## Ti3WN6 [P2/m]
DFT (r2SCAN) results
ΔEf: -1.28 eV/atom

## Ir4B [R-3m]
DFT (r2SCAN) results
ΔEf: 0.06 eV/atom